DFT results

Task: estimate the TASK result for a La_{Sr} center in NiPtSr2O6 (R-3) (site fraction 1/6).
Answer: DOS within ~0.4 eV of EF 0.578 states/eV per atom, DOS spin polarization near EF -56.18 %, net spin magnetic moment per cell 10.93 μ_B and largest on-site spin moment 1.828 μ_B

Task: estimate the GGA-PBEsol result for ZnZr8O9 (R3) (distant pair) (remark: doubtful: the cell, or its vacuum, may be too small for this result).
Answer: pair association energy (negative favors association) 0.558 eV